First-principles data

Q: What does r2SCAN-D4//ωB97X-D3(BJ) give for the gas-phase dissociative electron attachment e⁻ + SeH(iPr) → SeH⁻ + iPr (remark: not checked against measurements)?
A: The thermochemical onset at 0 K is 0.24 eV.